## O_i near the o-Hf₀.₅Zr₀.₅O₂(100)/a-SiO₂ interface, 0.8 Å deep in a-SiO₂ from interface 2, 1 O + 1 Si bonded in charge state +2, 1 Hf + 2 Si bonded in charge state -2
r²SCAN results
remark: one site in one model; a metastable level in HSE06; the same calculation in HSE06 missed its lab check
ε(0/-1) above the valence band of orthorhombic-phase Hf₀.₅Zr₀.₅O₂: 2.36 eV

## missing oxygen atom near the interface of o-Hf₀.₅Zr₀.₅O₂(100) on a-Al₂O₃, 5.1 Å deep in the a-Al₂O₃ layer measured from interface 2, bonded to 3 Al
TASK results
remark: one site in one model; a lower structure may be missing; the same calculation in HSE06 missed its lab check
ε(+2/0) above the valence band of orthorhombic-phase Hf₀.₅Zr₀.₅O₂: 2.69 eV